Within r2SCAN+rVV10 with HSE06 band edges, lanthanum-site samarium (SmLa) in α-lanthanum sulfide (4c position, (x, y, z) = (0.26, 0.25, 0.96)) (remark: 4f levels left out) is found to have a transition level above valence band (+1/0) of 0.13 eV and a transition level below conduction band (+1/0) of 1.59 eV.
Aluminum-site silicon (SiAl) in T2-MgAl₂C₂ was studied in DD-RSH-CAM, where its transition level above valence band (+1/0) equals 2.62 eV and its transition level below conduction band (+1/0) equals 0.01 eV.
Within r2SCAN+U, a randomly substituted solid solution of Mn₀.₈₃₃Ni₂.₁₆₇V₂O₈ (No. 64) is found to have a mean sizes of spin moments in atomic spheres (Mn) of 4.09 μB and a mean sizes of spin moments in atomic spheres (Ni) of 1.68 μB.
Within r2SCAN meta-GGA, the (011̄2) Co₃Ga₄ surface (No. 166) (top layer half a layer of Co, then 2 Ga) is found to have a work function of 4.59 eV.
The (101) surface of Mg6CrVO8 (P4/mmm) (ending in MgCrO2 over Mg2O2) was studied in r2SCAN meta-GGA, where its work function equals 3.24 eV.
bismuth sulfide (No. 12) was studied in r2SCAN+rVV10, where its theoretical band gap equals 0.89 eV. Experiment gives Bi2S3 (orthorhombic, Pnma) a band gap of 1.25 eV.
the (201̄) Ti₆CO₃N₂ surface (No. 12) (top layer half a layer of O, then 3 Ti) was studied in r2SCAN meta-GGA, where its tensile surface stress averaged over directions equals 1.2 N/m.
An isolated Cu solute atom in Ga₂Ti₇O₆ (No. 12) was studied in r2SCAN meta-GGA (remark: it replaces Ga; with a chemical potential of -0.45 eV for the replaced atom), where its heat of solution from its element equals 0.46 eV.